Calculated properties

Calculations on Sn4Pt4S8Te3Se5 (space group Cm) with PBE+D3(BJ) yield a density of states within about 0.4 eV of the Fermi energy of 0.226 states/eV per atom and a ΔH_mix relative to SnPtS2Se2 (P3m1) and SnPtS2Te2 (P3m1) of 17.78 meV/atom.
With RPBE, we obtain for SnGe2 (space group C2/m) a density of states within about 0.4 eV of the Fermi energy of 0.075 states/eV per atom.
Calculations on α-W with GGA-PBE yield a density of states within about 0.4 eV of the Fermi energy of 0.478 states/eV per atom, a Hill-averaged shear modulus G_H of 147.3 GPa, an E_VRH of 380.5 GPa, a C11 of 512.2 GPa, a C12 of 200.9 GPa and a C44 of 142.0 GPa. Experiment gives it a shear modulus of 152 GPa (bcc), a Young's modulus of 405 GPa (293 K), a C11 of 501 GPa (bcc, single crystal, 298 K), a C12 of 198 GPa (cubic, single crystal, 293 K) and a C44 of 151.4 GPa (bcc, single crystal, 298 K).
With GGA-PBE, we obtain for Al on the Si site (Al(Si)) (site 3 of 6) in Si6Ge5Sn (space group P3m1) (16.7% Al) a density of states within about 0.4 eV of the Fermi energy of 0.147 states/eV per atom.